formula  case  theory  remark  (+2/0) charge transition level above the a-Al2O3 VBM [eV]
O-vacancy defect near the interface of an amorphous Al2O3 film on amorphous SiO2  d_int = 5.2 Å (in a-Al2O3, from interface #1)  DFT (r2SCAN)  one site in one model; the glass itself may hold the carrier; a nearby site is lower; a lower state of another sort isn't counted; includes a wider rearrangement of the stack; a lower structure may be missing; the same calculation in HSE06 missed its lab check  3.46